Calculated properties

Within r2SCAN, FeRhIr2 [P4/mmm] is found to have a Vzz(Ir) of 4.95 ×10²¹ V/m² and an asymmetry parameter η of the Ir EFG tensor of 0.00.

CaPt2Au3 [P6/mmm, hexagonal] was studied in r2SCAN, where its Vzz(Au) equals 25.7 ×10²¹ V/m², its asymmetry parameter η of the Au EFG tensor equals 0.55, its Au quadrupolar coupling magnitude equals 340 MHz and its highest Au NQR frequency equals 179 MHz.

Within r2SCAN, Sr2LaMg2In2 [R-3m] is found to have a Vzz(Sr) of 0.28 ×10²¹ V/m², an asymmetry parameter η of the Sr EFG tensor of 0.00, a Sr quadrupolar coupling magnitude of 2.03 MHz, a highest Sr NQR frequency of 0.338 MHz, a Vzz(La) of 0.60 ×10²¹ V/m² and an asymmetry parameter η of the La EFG tensor of 0.00.

Within r2SCAN, CaScPt2Zn2 [P-3m1, trigonal] is found to have a Vzz(Pt) of 18.9 ×10²¹ V/m² and an asymmetry parameter η of the Pt EFG tensor of 0.00.

Within r2SCAN, AuPa(PO4)2 [C2/m] is found to have a Vzz(Au) of -33.2 ×10²¹ V/m², an asymmetry parameter η of the Au EFG tensor of 0.30, an Au quadrupolar coupling magnitude of 440 MHz and a highest Au NQR frequency of 223 MHz.

Within r2SCAN+rVV10, OsI2F2 [Cmmm, orthorhombic] is found to have a Vzz(Os) of -6.72 ×10²¹ V/m², an asymmetry parameter η of the Os EFG tensor of 0.35, an Os quadrupolar coupling magnitude of 140 MHz and a highest Os NQR frequency of 71.3 MHz.

Within r2SCAN, EuPt4Ge12 [Im-3, cubic] is found to have a Vzz(Pt) of 5.80 ×10²¹ V/m² and an asymmetry parameter η of the Pt EFG tensor of 0.02.

Within r2SCAN, BaHgIn3 [I4mm] is found to have a Vzz(Hg) of -7.10 ×10²¹ V/m² and an asymmetry parameter η of the Hg EFG tensor of 0.00.

Within r2SCAN, CaIrSn [Pnma] is found to have a Vzz(Ir) of 16.4 ×10²¹ V/m² and an asymmetry parameter η of the Ir EFG tensor of 0.21.

Within r2SCAN+rVV10, Pb2AuUS5 [Cmc21] is found to have a Vzz(Au) of -21.9 ×10²¹ V/m², an asymmetry parameter η of the Au EFG tensor of 0.77, an Au quadrupolar coupling magnitude of 290 MHz and a highest Au NQR frequency of 159 MHz.

Ti2Ir [Cmcm, orthorhombic] was studied in r2SCAN, where its Vzz(Ir) equals 12.5 ×10²¹ V/m², its asymmetry parameter η of the Ir EFG tensor equals 0.09, its Ir quadrupolar coupling magnitude equals 247 MHz and its highest Ir NQR frequency equals 124 MHz.

Within r2SCAN+rVV10, CaLaP [I4/mmm] is found to have a Vzz(Ca) of -1.29 ×10²¹ V/m², an asymmetry parameter η of the Ca EFG tensor of 0.22, a Ca quadrupolar coupling magnitude of 1.27 MHz, a highest Ca NQR frequency of 0.271 MHz, a Vzz(La) of 2.41 ×10²¹ V/m² and a La quadrupolar coupling magnitude of 12.0 MHz.

Within r2SCAN, Sr2Au4Zn5 [Fmmm, orthorhombic] is found to have a Vzz(Au) of -13.4 ×10²¹ V/m² and an asymmetry parameter η of the Au EFG tensor of 0.09.

Within r2SCAN, Ca2PtIn [Amm2, orthorhombic] is found to have a Vzz(Pt) of -17.3 ×10²¹ V/m² and an asymmetry parameter η of the Pt EFG tensor of 0.94.

Within r2SCAN, Y2Ni2Au [Cmmm] is found to have a Vzz(Au) of -30.6 ×10²¹ V/m², an asymmetry parameter η of the Au EFG tensor of 0.19, an Au quadrupolar coupling magnitude of 405 MHz and a highest Au NQR frequency of 203 MHz.

Sc3TaIr4 [I4/mmm] was studied in r2SCAN, where its Vzz(Ir) equals -8.48 ×10²¹ V/m², its asymmetry parameter η of the Ir EFG tensor equals 0.82, its Ir quadrupolar coupling magnitude equals 167 MHz and its highest Ir NQR frequency equals 92.6 MHz.